Simulation summary

Ge₆Si₅C₃ in Cm, phosphorus dopant on a carbon site (next to 4 Ge), 1/6 substitution; DFT (PBEsol); substitution energy: -1.41 eV
AgCu₆ in I4/mmm, indium dopant on a silver site, 1/5 substitution; DFT (r2SCAN); substitution energy: -0.15 eV